DFT results

formula; space group; case; theory; result
EuNiGe3; I4mm, No. 107; -; r²SCAN; lowest optical phonon at the zone centre (negative if imaginary) 95.37 cm⁻¹
columbite-type tin dioxide; -; -; LDA; lowest optical phonon at the zone centre (negative if imaginary) 138.3 cm⁻¹
CoPtF6; R-3, No. 148; (10-10) biaxial strain, ε∥ = +1.6%, ε⊥ = 0; GGA-PBEsol; lowest optical phonon at the zone centre (negative if imaginary) 119.8 cm⁻¹
Na2HgGeTeSSe2; P1, No. 1; -; r²SCAN; lowest optical phonon at the zone centre (negative if imaginary) 34.44 cm⁻¹
RbAg3Te2; P-3m1; -0.8% biaxial strain in the (0001) plane; r2SCAN+D4; "lowest optical phonon at the zone centre (negative if imaginary) 29.73 cm⁻¹; mean electronic relative permittivity 5.383; long-wavelength refractive index (mean over directions) 2.320; birefringence (extraordinary less ordinary index) -0.136"
TiPtAu; I4mm, No. 107; -; MACE-MPA-0 (machine-learned potential); lowest optical phonon at the zone centre (negative if imaginary) 98.82 cm⁻¹
V5Ru; Cmmm; -; GGA-PBEsol; lowest optical phonon at the zone centre (negative if imaginary) 214.2 cm⁻¹
Cd2Mg3S2Te3; R3m; +2% biaxial strain in the (0001) plane, other dimensions held; GGA-PBEsol; lowest optical phonon at the zone centre (negative if imaginary) 23.84 cm⁻¹
CdPbBr6; R-3, No. 148; -; HSE06; lowest optical phonon at the zone centre (negative if imaginary) 32.72 cm⁻¹
Cd2Sn2P3Sb; C2, No. 5; +4.5% isotropic strain within the (010) plane; GGA-PBEsol; lowest optical phonon at the zone centre (negative if imaginary) 49.30 cm⁻¹
V4W; I4/m, No. 87; -; HSE06; lowest optical phonon at the zone centre (negative if imaginary) 167.4 cm⁻¹
trichromium silicide; Fm-3m, No. 225; at the lattice parameters of Co3Si; GGA-PBEsol; lowest optical phonon at the zone centre (negative if imaginary) 231.2 cm⁻¹